Q: What does PET-MAD-S 1.6 (machine-learned potential) give for the (101) surface of BaIr2Sn2 [I4/mmm] (film 12.5 angstroms in thickness)?
A: The surface energy σ is 1.01 J/m^2.

Task: estimate the GGA-PBEsol result for the (001) surface of Sc4In2O [I4/mmm] (film 7.5 angstroms in thickness).
Answer: N(E) within ~0.2 eV of EF 0.600 states/eV per atom

Task: estimate the r²SCAN result for Cs3K2RbS6 [Imm2].
Answer: average bond length from K to its 6 closest atoms 3.358 Å

Task: estimate the DFT-LDA result for RhPt2Ga2 [P-3m1].
Answer: calculated band gap 0.00 eV

Task: estimate the r²SCAN result for Fe2Co [I4/mmm].
Answer: lattice parameter a 2.830 Å, cell length c 8.626 Å, ρ 8.203 g cm⁻³, mean nearest-neighbour (NN) spacing 2.447 Å and shortest interatomic contact 2.447 Å

Q: What does HSE give for a neutral As antisite on the Al site in Ga6AlBAs8 [Pm] (64-atom supercell)?
A: The calculated E_LUMO − E_HOMO is 0.000 eV.

Q: What does GGA-PBEsol give for TaAlN2 [P3m1]?
A: The V/N is 11.8 Å3/atom.

Task: estimate the DFT-LDA result for a neutral Sn vacancy (site 2 of 5) in Sn5Ge4Si [Cm] (30-atom cell, from the pure elements) (remark: doubtful: it includes the strain energy of another functional's geometry).
Answer: formation energy 1.85 eV